Calculated properties

formula; symmetry; theory; CIE L*; CIE a*; CIE b*; chroma C*
Y6CSe2S3; C2/m; DFT (r2SCAN); 57; 29; 16; 33
Co3RuIr4; P4/mmm; DFT (r2SCAN); 89; 0.00; 1; 1
V4FeRu; P4/mmm; DFT (r2SCAN); 82; 0.00; -1; 1
MgPd9Bi2; P4/mmm; DFT (r2SCAN); 85; -2; 1; 2
Fe4Ni5; I4/mmm; DFT (r2SCAN); 83; -1; -2; 2
WMoC; P21/c; DFT (r2SCAN); 78; 1; -2; 2
Mg2AuGa3; Pmm2; DFT (r2SCAN); 90; -1; 3; 3
SrPt2SnSi; P4/nmm; DFT (r2SCAN); 82; -1; 5; 5
La6Si2AsTe3; C2/m; r2SCAN+rVV10; 63; -3; -4; 5
La4Ag3O4S4; I-42m; DFT (r2SCAN); 48; 2; -4; 4
ordered ScCd0.2Zn0.8; P4/mmm; DFT (r2SCAN); 75; 0.00; 3; 3
ZrNiRhPd; Pmmm; DFT (r2SCAN); 82; -2; -3; 4
LaYPdAu; F-43m; DFT (r2SCAN); 69; 0.00; -7; 7
V6NiPt; Pm-3; DFT (r2SCAN); 86; -1; 7; 7
PdPtBi6; R-3; r2SCAN+rVV10; 88; 1; 3; 3
Zr2NbBi; P4/mmm; DFT (r2SCAN); 78; 2; 1; 2